crystal & symmetry & system & method & remark & result \\
\hline
BaScO6I & P312 & - & PBEsol & - & calculated minimum vertical band gap 2.427 eV \\
Ni2Pd2Cu & Cmcm & - & HSE06 & doubtful: the cell isn't fully relaxed & density of states within about 0.2 eV of the Fermi energy 0.241 states/eV per atom; DOS spin polarization near EF -9.14 %; maximum site-projected spin moment 1.003 Bohr magnetons \\
C4N5S3 & P-1 & ε_biax = +2% in the (100) plane, all other strains zero & r2SCAN & - & density of states within about 0.4 eV of the Fermi energy 0.185 states/eV per atom \\
BaYLiTe3 & P21/m & - & HSE06 & - & density 5.054 g/cm3; average nearest-neighbor distance 2.983 angstrom; unit cell dimension a 9.357 angstrom; b lattice parameter 4.515 angstrom; unit-cell parameter c 9.922 angstrom; angle β between the conventional lattice vectors a and c 105.1 deg \\
NaLaNi6O8 & R-3 & - & PBE+U & - & atomic volume 11.7 Å^3/atom \\
CaFeOS & P21 & in the unit cell of CaFeOSe & HSE06 & - & average nearest-neighbor distance 2.188 angstrom; avg. NN distance at the S site (2 neighbors) 2.513 angstrom \\
lanthanum diarsenide & Cmmm & - & r²SCAN-L & - & calculated band gap 0.00 eV \\
ZnGa2SnN4 & Pm & - & PBEsol+SOC & - & calculated band gap 0.24 eV \\
Sc3NiCu2Al3 & P-62m & - & AM05 & - & ΔEf -0.52 eV/atom \\
Ni2In3 & P-3m1 & +1.5% uniaxial strain parallel to [11-20] & r2SCAN & - & density of states within about 0.2 eV of the Fermi energy 0.321 states/eV per atom; strain energy Es 1.573 meV per atom; uniaxial normal stress (compression negative) 1.876 GPa \\
Li3Au8 & C2/m & - & SevenNet-0 (machine-learned potential) & - & ΔEf -0.36 eV/atom \\
C18H16N4O2 & P-1 & at 6 GPa & LDA & - & calculated minimum vertical band gap 1.482 eV \\
Sc2Fe2Zn & Immm & - & PET-OMat-S (machine-learned potential) & - & atomic volume 16.0 Å^3/atom \\
ordered CoNiSn0.5Ge0.5 & Pmc21 & - & r2SCAN & - & net magnetization 0.48 μ_B/atom \\
MoTiSiC3 & P3m1 & - & MS-PBEl & - & ΔEf 0.17 eV/atom \\
Y2BiTe & P4/mmm & - & PBEsol & - & density of states within about 0.4 eV of the Fermi energy 0.397 states/eV per atom; total energy with respect to the R-3m-ordered phase -4.624 meV per atom \\
CsLaCdTe3 & Cmcm & - & B3LYP & - & calculated minimum vertical band gap 2.859 eV \\
TiMoCN & R3m & in the unit cell of TiZrCN & LDA & - & density of states within about 0.2 eV of the Fermi energy 0.429 states/eV per atom; average Fermi velocity 4.630 10⁵ m/s \\
Sc2CoAs & Amm2 & (010) biaxial strain, ε = +2.4% & HSE06 & - & density of states within about 0.2 eV of the Fermi energy 0.033 states/eV per atom; strain energy Es 14.92 meV per atom; ⟨σ∥⟩ (tension positive) 5.615 GPa \\
ZnGa2SeTe3 & C2 & - & PET-OMAD-S (machine-learned potential) & - & ΔEf -0.40 eV/atom \\
CrFBr2 & Immm & in the unit cell of CrFCl2 & HSE06 & - & calculated band gap 2.45 eV \\
2H-niobium diselenide & P63/mmc & - & GFN1-xTB (tight binding) & - & density of states within about 0.2 eV of the Fermi energy 1.508 states/eV per atom \\
CsLiTeBr4Cl2 & C2 & at 8 gigapascals & sX-LDA & - & calculated minimum vertical band gap 2.712 eV \\
NiCo2Pd & P3m1 & - & HSE06 & - & net magnetization 1.20 μ_B/atom \\